{"formula": "NH₂/NH-terminated amorphous Si₃N₄ (4.3 NH₂/nm², 4.3 NH/nm²)", "case": "reaction N-H* + Ru(EtCp)2 → N-Ru(EtCp)* + EtCpH (Ru(EtCp)2 = bis(ethylcyclopentadienyl)ruthenium) at a full inhibitor layer of dichlorodimethylsilane (bound by SiMe2Cl2 + H* → SiC2H6Cl* + HCl; 2.6 per nm²), less one molecule per cell,, 1.16 nm² supercell, gas pressure 10 Pa", "xc": "transition-state theory on HSE06-D3(BJ)//r2SCAN+rVV10", "remark": "not checked against measurements; its edge-sharing tetrahedra may be unusually reactive; one patch of a glass that a learned potential made; the slab has a lower form; with estimated vibrations", "Arrhenius activation energy at 250 °C, relative to the adsorbed state [eV]": 2.89, "lg(k/s⁻¹) for the reaction starting from the adsorbed state, 250 °C": -14.9, "log10(k_rev/s⁻¹) at 250 °C": 4.3, "Arrhenius-form activation energy for release of the gaseous product from the surface at 250 °C [eV]": 0.81, "log10 k in s⁻¹ for the product desorption step at 250 °C": 10.5, "log10 of the reaction probability per surface collision at 250 °C": -24.5}